4H-SiC(000-1) covered with H, reaction SiCl2(g) + H* → SiHCl2* (insertion in a surface bond) at a surface C atom, slab model with a 0.98 nm² lateral cell
functional: transition-state theory on HSE06-D3(BJ)//r2SCAN+rVV10 with a ωB97M-V cluster correction
remark: not checked against measurements
log10 of the reaction rate per free site in s⁻¹ from the gas at 1 Torr and 1100 °C: -4.0
log10 of the reaction rate per free site in s⁻¹ from the gas at 1 Torr and 1350 °C: -2.9
log10 of the reaction rate per free site in s⁻¹ from the gas at 1 Torr and 1600 °C: -2.1
log10 k (s⁻¹) for barrier crossing from the adsorbed state, 1100 °C: 4.7
log10 k (s⁻¹) for barrier crossing from the adsorbed state, 1350 °C: 5.9

H-passivated Si(111), reaction SiCl4(g) + H* → SiCl3* + HCl(g) (exchange with a surface group; the two bonds swap partners) at a surface Si atom, simulation box cross-sectional area: 1.15 nm2
functional: transition-state theory on HSE06-D3(BJ)//r2SCAN+rVV10 with a CCSD(T) cluster correction
remark: not checked against measurements
log10 of the reaction rate per free site (s⁻¹) from the gas phase at 1 Torr and 400 °C: -17.0
log10 of the reaction rate per free site (s⁻¹) from the gas phase at 1 Torr and 600 °C: -12.4
log10 of the reaction rate per free site (s⁻¹) from the gas phase at 1 Torr and 800 °C: -9.5
log10 of the reaction rate per free site (s⁻¹) from the gas phase at 1 Torr and 1000 °C: -7.5
log10 k for the surface reaction of the adsorbed reactant (k in s⁻¹, 400 °C): -8.8
log10 k for the surface reaction of the adsorbed reactant (k in s⁻¹, 600 °C): -3.8

clean (001) surface of silicon with 2×1 periodicity, reaction NH3(g) → NH2* + H* (dissociative adsorption) at neighbouring atoms of two dimers in one row (bare Ge and bare Ge), slab model with a 2.36 nm² lateral cell
functional: transition-state theory on HSE06-D3(BJ)//r2SCAN+rVV10
remark: r2SCAN+rVV10 missed its lab check on barriers; a state with two lone dangling bonds may have a lower, spin-polarized form
log10 of the reaction rate per free site in s⁻¹ from the gas at 1 Torr and 600 °C: 1.6
log10 of the reaction rate per free site in s⁻¹ from the gas at 1 Torr and 800 °C: 1.7
log10 of the reaction rate per free site in s⁻¹ from the gas at 1 Torr and 1000 °C: 1.9

Br-passivated Ge(111), reaction H2(g) + Br* → H* + HBr(g) (exchange with a surface group; the two bonds swap partners) at a surface Ge atom, slab model with a 1.25 nm² lateral cell
functional: transition-state theory on HSE06-D3(BJ)//r2SCAN+rVV10 with a ωB97M-V cluster correction
remark: not checked against measurements; a higher saddle may lie on the way
log10 of the reaction rate per free site in s⁻¹ from the gas at 1 Torr and 300 °C: -16.7
log10 of the reaction rate per free site in s⁻¹ from the gas at 1 Torr and 400 °C: -13.7
log10 of the reaction rate per free site in s⁻¹ from the gas at 1 Torr and 500 °C: -11.4

alpha-cristobalite SiO2 (101) surface, single silanol coverage 4.9 /nm², reaction O-AlCl2* + H2O → O-AlCl(OH)* + HCl (co-reactant's ligand exchange; following O-H* + AlCl3 → O-AlCl2* + HCl; the grafted Al is bonded to one O and one OH of the surface), slab model with a 1.63 nm² lateral cell
functional: transition-state theory on rev-vdW-DF2//r2SCAN+rVV10
remark: r2SCAN+rVV10 missed its lab check on barriers; a higher saddle may lie on the way; the products lie above the transition state
log10 of the reaction rate per free site in s⁻¹ from the gas at 1 Torr and 200 °C: -0.4
log10 of the reaction rate per free site in s⁻¹ from the gas at 1 Torr and 300 °C: -0.1
log10 of the reaction rate per free site in s⁻¹ from the gas at 1 Torr and 400 °C: 0.2
log10 k (s⁻¹) for barrier crossing from the adsorbed state, 100 °C: -2.5
log10 k (s⁻¹) for barrier crossing from the adsorbed state, 200 °C: 0.7
log10 k (s⁻¹) for barrier crossing from the adsorbed state, 300 °C: 2.8

HfO2(-111) (monoclinic, fluorinated surface, 18.3 F/nm²), ligand transfer F* + B(CH3)3 → CH3* + BF(CH3)2, which hands CH3 to a top Hf atom (originally bonded to 5 F and 3 O), periodic surface cell, 1.31 nm² in area
functional: transition-state theory on r2SCAN+rVV10
remark: this method missed its lab check on barriers; the starting site has a lower form; the surface is metastable, as it has a lower form
log10 of the reaction rate per free site (s⁻¹) from the gas at 1 Torr and 150 °C: -12.2
log10 of the reaction rate per free site (s⁻¹) from the gas at 1 Torr and 250 °C: -9.9
log10 of the reaction rate per free site (s⁻¹) from the gas at 1 Torr and 350 °C: -8.4
log10 k (k in s⁻¹) at 150 °C, starting from the adsorbed state: -4.9
log10 k (k in s⁻¹) at 250 °C, starting from the adsorbed state: -1.9
log10 k (k in s⁻¹) at 350 °C, starting from the adsorbed state: 0.1

(0001) surface of GaN, hydrogen-terminated away from the reaction site, reaction GaCl(g) + NH2* → NH(GaHCl)* (insertion in a surface bond) at a surface Ga atom, 0.75 ML H coverage, H on an adjacent Ga, 1.05 nm² surface cell
functional: transition-state theory on r2SCAN+rVV10
remark: not checked against measurements; the surface rearranged as it relaxed
log10 of the reaction rate per free site in s⁻¹ from the gas at 1 Torr and 900 °C: -0.6
log10 of the reaction rate per free site in s⁻¹ from the gas at 1 Torr and 1100 °C: -0.1
log10 k (s⁻¹) for barrier crossing from the adsorbed state, 700 °C: -1.3
log10 k (s⁻¹) for barrier crossing from the adsorbed state, 900 °C: 1.2
log10 k (s⁻¹) for barrier crossing from the adsorbed state, 1100 °C: 3.0

amorphous Al2O3 with 7.2 F/nm², ligand transfer F* + BCl3 → Cl* + BFCl2, which hands Cl to a top Al atom (originally bonded to 2 O and 2 F), periodic surface cell, 1.11 nm² in area
functional: transition-state theory on HSE06-D3(BJ)//r2SCAN+rVV10
remark: r2SCAN+rVV10 missed its lab check on barriers; a barrierless path may exist; a lower path may exist; one patch of a glass that a learned potential made; the surface is metastable, as it has a lower form
log10 of the reaction rate per free site (s⁻¹) from the gas at 1 Torr and 150 °C: 4.3
log10 of the reaction rate per free site (s⁻¹) from the gas at 1 Torr and 250 °C: 3.8
log10 of the reaction rate per free site (s⁻¹) from the gas at 1 Torr and 350 °C: 3.4
log10 k (k in s⁻¹) at 150 °C, starting from the adsorbed state: 9.3
log10 k (k in s⁻¹) at 250 °C, starting from the adsorbed state: 9.8
log10 k (k in s⁻¹) at 350 °C, starting from the adsorbed state: 10.2

H-passivated Si0.75Ge0.25(001)-2×1, except at the reaction site, pseudomorphic to Si with −1.0% in-plane strain, reaction SiHCl3(g) → SiHCl2* + Cl* (dissociative adsorption; SiHCl2 goes to the Ge atom and Cl to the Si atom) at the two atoms of one dimer (bare Si and bare Ge), slab model with a 2.36 nm² lateral cell
functional: transition-state theory on r2SCAN+rVV10
remark: this method missed its lab check on barriers; one random arrangement of the alloy
log10 of the reaction rate per free site in s⁻¹ from the gas at 1 Torr and 400 °C: 1.5
log10 of the reaction rate per free site in s⁻¹ from the gas at 1 Torr and 600 °C: 1.5
log10 of the reaction rate per free site in s⁻¹ from the gas at 1 Torr and 800 °C: 1.5
log10 of the reaction rate per free site in s⁻¹ from the gas at 1 Torr and 1000 °C: 1.5
log10 k (s⁻¹) for barrier crossing from the adsorbed state, 400 °C: 9.9
log10 k (s⁻¹) for barrier crossing from the adsorbed state, 600 °C: 10.3

AlN(10-10) with NH2 and H coadsorbed on all surface Al and N sites, respectively (one per site), reaction N-AlMe(OiPr)* + NH2 → N-Al(OiPr)(CH2)* + NH3 (hydrogen abstraction by a radical; following N-H* + AlMe2(OiPr) → N-AlMe(OiPr)* + CH4; the grafted Al is bonded to one N and one NH2 of the surface), simulation box cross-sectional area: 0.93 nm2
functional: transition-state theory on rev-vdW-DF2//r2SCAN+rVV10
remark: not checked against measurements
log10 of the reaction rate per free site (s⁻¹) from the gas phase at 1 Torr and 400 °C: 4.9

H-passivated Si(001)-2×1, except at the reaction site, with a single Ga atom in the closest non-bonded top-layer site of the same type, reaction Si2H6(g) → SiH3* + SiH3* (dissociative adsorption) at the two atoms of one dimer (bare Si and bare Si), Ga site unoccupied by H, 2.36 nm² periodic cell
functional: transition-state theory on HSE06-D3(BJ)//r2SCAN+rVV10
remark: r2SCAN+rVV10 missed its lab check on barriers
log10 of the reaction rate per free site in s⁻¹ from the gas at 1 Torr and 400 °C: 2.5
log10 of the reaction rate per free site in s⁻¹ from the gas at 1 Torr and 600 °C: 2.4
log10 of the reaction rate per free site in s⁻¹ from the gas at 1 Torr and 800 °C: 2.4
log10 of the reaction rate per free site in s⁻¹ from the gas at 1 Torr and 1000 °C: 2.4
log10 k (s⁻¹) for barrier crossing from the adsorbed state, 400 °C: 7.4
log10 k (s⁻¹) for barrier crossing from the adsorbed state, 600 °C: 8.5

Si3N4 (amorphous, surface NH2: 4.3 nm⁻², surface NH: 4.3 nm⁻²), etch step (*N)2SiF2 + HF(g) → (*N)SiF3 + *NH (HF breaking the Si-N back bond, with a neighbouring group of the surface as the proton's relay; once the site has reacted with 1 HF; the site also has a dative bond to *NH), at the Si that starts bonded to F at 1.64, F at 1.68, N at 1.86, N at 1.96 and N at 1.97 Å, whose 1.86 Å bond breaks, 1.16 nm² cell
functional: transition-state theory on r2SCAN+rVV10
remark: this method missed its lab check on barriers; its edge-sharing tetrahedra may be unusually reactive; one patch of a glass that a learned potential made; one site of one small amorphous model; the surface is metastable, as it has a lower form
log10 of the reaction rate per free site in s⁻¹ from the gas phase at 1 Torr and 250 °C: -1.1
log10 of the reaction rate per free site in s⁻¹ from the gas phase at 1 Torr and 600 °C: 0.4
log₁₀ of the surface reaction rate constant k (s⁻¹) from the adsorbed state at 25 °C: -10.2
log₁₀ of the surface reaction rate constant k (s⁻¹) from the adsorbed state at 250 °C: -0.3
log₁₀ of the surface reaction rate constant k (s⁻¹) from the adsorbed state at 600 °C: 4.9